DFT results

When one N2 molecule on free-standing graphene with a divacancy is calculated with HSE06-D3(BJ) on r2SCAN+rVV10 geometries (remark: r2SCAN+rVV10 missed its lab check on the few such cases measured; bonds of the sheet break open; one such state, which may not be the lowest), the energy relative to the free gas (chemisorbed) is -5.47 eV.